Calculated properties

Task: estimate the r²SCAN+U result for BaMnMoO6 (P312).
Answer: V_zz at the O nucleus 4.09 ×10²¹ V/m², (V_xx − V_yy)/V_zz at the O site 0.64, magnitude of the O quadrupole coupling constant 2.53 MHz and highest-frequency O NQR line 0.712 MHz

Task: estimate the r2SCAN result for Y5Mg4In (P4/mmm).
Answer: mean atoms-in-molecules (AIM) charge on Y 1.11 e, mean atoms-in-molecules (AIM) charge on Mg -0.93 e and mean atoms-in-molecules (AIM) charge on In -1.82 e